At the binary-encounter-Bethe (BEB) theory on Hartree-Fock orbitals with an ωB97M-V threshold level, gaseous toluene (remark: not checked against measurements) shows an incident electron energy at maximum ionization cross section of 74 eV. According to binary-encounter-Bethe (BEB) theory on Hartree-Fock orbitals with an ωB97M-V threshold, gaseous OAc (name: the neutral radical of the acetato ligand) (remark: not checked against measurements) has an incident electron energy at maximum ionization cross section of 94 eV. According to binary-encounter-Bethe (BEB) theory on Hartree-Fock orbitals with an ωB97M-V threshold, gaseous CH2FCF2 (name: 1,1,2-trifluoroethyl radical) (remark: not checked against measurements) has an incident electron energy at maximum ionization cross section of 112 eV. At the binary-encounter-Bethe (BEB) theory on Hartree-Fock orbitals with an ωB97M-V threshold level, gaseous CH3CHF2 (name: 1,1-difluoroethane) (remark: not checked against measurements) shows an incident electron energy at maximum ionization cross section of 101 eV. According to binary-encounter-Bethe (BEB) theory on Hartree-Fock orbitals with an ωB97M-V threshold, gaseous C2F3Cl (name: chlorotrifluoroethylene) (remark: not checked against measurements) has an incident electron energy at maximum ionization cross section of 100 eV. According to binary-encounter-Bethe (BEB) theory on Hartree-Fock orbitals with an ωB97M-V threshold, gaseous Me2C=CH2 (name: isobutene) (remark: not checked against measurements) has an incident electron energy at maximum ionization cross section of 74 eV. According to binary-encounter-Bethe (BEB) theory on Hartree-Fock orbitals with an ωB97M-V threshold, gaseous HCHO (name: formaldehyde) (remark: not checked against measurements) has an incident electron energy at maximum ionization cross section of 90 eV. At the binary-encounter-Bethe (BEB) theory on Hartree-Fock orbitals with an ωB97M-V threshold level, gaseous CF2Cl2 (name: dichlorodifluoromethane) (remark: not checked against measurements) shows an incident electron energy at maximum ionization cross section of 90 eV. According to binary-encounter-Bethe (BEB) theory on Hartree-Fock orbitals with an ωB97M-V threshold, gaseous nBuNH2 (name: butylamine) (remark: not checked against measurements) has an incident electron energy at maximum ionization cross section of 76 eV. At the binary-encounter-Bethe (BEB) theory on Hartree-Fock orbitals with an ωB97M-V threshold level, gaseous pyrrole (remark: not checked against measurements) shows an incident electron energy at maximum ionization cross section of 74 eV. According to binary-encounter-Bethe (BEB) theory on Hartree-Fock orbitals with an ωB97M-V threshold, gaseous CF3OCHF2 (name: difluoromethyl trifluoromethyl ether) (remark: not checked against measurements) has an incident electron energy at maximum ionization cross section of 125 eV. According to binary-encounter-Bethe (BEB) theory on Hartree-Fock orbitals with an ωB97M-V threshold, gaseous GaCl (name: gallium monochloride) (remark: not checked against measurements) has an incident electron energy at maximum ionization cross section of 66 eV. At the binary-encounter-Bethe (BEB) theory on Hartree-Fock orbitals with an ωB97M-V threshold level, gaseous GaFCl2 (name: dichlorofluorogallium) (remark: not checked against measurements) shows an incident electron energy at maximum ionization cross section of 84 eV. According to binary-encounter-Bethe (BEB) theory on Hartree-Fock orbitals with an ωB97M-V threshold, gaseous NC4H8 (name: the neutral radical of the pyrrolidino ligand) (remark: not checked against measurements) has an incident electron energy at maximum ionization cross section of 78 eV. At the binary-encounter-Bethe (BEB) theory on Hartree-Fock orbitals with an ωB97M-V threshold level, gaseous MeOH (name: methanol) (remark: not checked against measurements) shows an incident electron energy at maximum ionization cross section of 86 eV. At the binary-encounter-Bethe (BEB) theory on Hartree-Fock orbitals with an ωB97M-V threshold level, gaseous SFCl (name: chlorofluorosulfur) (remark: not checked against measurements) shows an incident electron energy at maximum ionization cross section of 80 eV. At the binary-encounter-Bethe (BEB) theory on Hartree-Fock orbitals with an ωB97M-V threshold level, gaseous (SiH2O)3 (name: cyclotrisiloxane) (remark: not checked against measurements) shows an incident electron energy at maximum ionization cross section of 81 eV. At the binary-encounter-Bethe (BEB) theory on Hartree-Fock orbitals with an ωB97M-V threshold level, gaseous OCH3 (name: methoxy radical) (remark: not checked against measurements) shows an incident electron energy at maximum ionization cross section of 90 eV. According to binary-encounter-Bethe (BEB) theory on Hartree-Fock orbitals with an ωB97M-V threshold, gaseous C2HF5 (name: pentafluoroethane) (remark: not checked against measurements; its ionization threshold is unsure) has an incident electron energy at maximum ionization cross section of 125 eV. At the binary-encounter-Bethe (BEB) theory on Hartree-Fock orbitals with an ωB97M-V threshold level, gaseous (SiMeCl2)2 (name: 1,1,2,2-tetrachloro-1,2-dimethyldisilane) (remark: not checked against measurements) shows an incident electron energy at maximum ionization cross section of 71 eV. According to binary-encounter-Bethe (BEB) theory on Hartree-Fock orbitals with an ωB97M-V threshold, gaseous CFCl (name: chlorofluoromethylene) (remark: not checked against measurements) has an incident electron energy at maximum ionization cross section of 86 eV. According to binary-encounter-Bethe (BEB) theory on Hartree-Fock orbitals with an ωB97M-V threshold, gaseous GeF3Cl (name: chlorotrifluorogermane) (remark: not checked against measurements) has an incident electron energy at maximum ionization cross section of 100 eV. At the binary-encounter-Bethe (BEB) theory on Hartree-Fock orbitals with an ωB97M-V threshold level, gaseous N2 (name: nitrogen) (remark: not checked against measurements; its ionization threshold is unsure) shows an incident electron energy at maximum ionization cross section of 97 eV. At the binary-encounter-Bethe (BEB) theory on Hartree-Fock orbitals with an ωB97M-V threshold level, gaseous c-C4F7 (name: heptafluorocyclobutyl radical) (remark: not checked against measurements) shows an incident electron energy at maximum ionization cross section of 123 eV. According to binary-encounter-Bethe (BEB) theory on Hartree-Fock orbitals with an ωB97M-V threshold, gaseous C2F5 (name: pentafluoroethyl radical) (remark: not checked against measurements) has an incident electron energy at maximum ionization cross section of 126 eV. According to binary-encounter-Bethe (BEB) theory on Hartree-Fock orbitals with an ωB97M-V threshold, gaseous isoprene (name: 2-methyl-1,3-butadiene) (remark: not checked against measurements) has an incident electron energy at maximum ionization cross section of 74 eV. At the binary-encounter-Bethe (BEB) theory on Hartree-Fock orbitals with an ωB97M-V threshold level, gaseous PhNMe2 (name: N,N-dimethylaniline) (remark: not checked against measurements) shows an incident electron energy at maximum ionization cross section of 74 eV. According to binary-encounter-Bethe (BEB) theory on Hartree-Fock orbitals with an ωB97M-V threshold, gaseous SiHCl2 (name: dichlorosilyl radical) (remark: not checked against measurements) has an incident electron energy at maximum ionization cross section of 67 eV. According to binary-encounter-Bethe (BEB) theory on Hartree-Fock orbitals with an ωB97M-V threshold, gaseous HtBu-amd (name: N,N'-di-tert-butylacetamidine) (remark: not checked against measurements) has an incident electron energy at maximum ionization cross section of 76 eV. According to binary-encounter-Bethe (BEB) theory on Hartree-Fock orbitals with an ωB97M-V threshold, gaseous i-C3F7CN (name: heptafluoroisobutyronitrile) (remark: not checked against measurements) has an incident electron energy at maximum ionization cross section of 121 eV. According to binary-encounter-Bethe (BEB) theory on Hartree-Fock orbitals with an ωB97M-V threshold, gaseous SiH3F (name: fluorosilane) (remark: not checked against measurements) has an incident electron energy at maximum ionization cross section of 79 eV. According to binary-encounter-Bethe (BEB) theory on Hartree-Fock orbitals with an ωB97M-V threshold, gaseous NHiPr (name: isopropylaminyl radical) (remark: not checked against measurements; its ionization threshold is unsure) has an incident electron energy at maximum ionization cross section of 79 eV.